monoclinic CaV3O8 (calcium vanadium oxide) (C2/m, No. 12) / r2SCAN+U / shear modulus of elasticity 40.7 GPa / Young's modulus (Y) 102 GPa / negative ratio of transverse to axial strain 0.26 / theoretical density 3.34 g/cm^3 / bulk modulus −V(∂P/∂V) 61.3 GPa / Ranganathan–Ostoja-Starzewski anisotropy index 1.1